Formula & Space group & System & Method & Result \\
\hline
trigonal Au2Sr2Ba5 & P-3m1, #164 & (11-20) slab, 8.9 Å film & BEEF-vdW & work function 2.6 eV \\
TiVC & I-42d & - & DFT-r2SCAN & lattice constant a 6.906 Å; lattice constant c 6.056 Å; density 5.097 g/cm³; mean distance to the nearest neighbour 2.039 Å; shortest distance between two atoms 2.014 Å \\
Hf3TaRu2 & P4/mmm & - & vdW-DF2 & density of states within about 0.4 eV of the Fermi level 0.638 states/eV per atom \\
orthorhombic AuSrP & Cmc2_1, #36 & (010) slab, 11.5 Å film & HSE12s & ionization energy 4.3 eV \\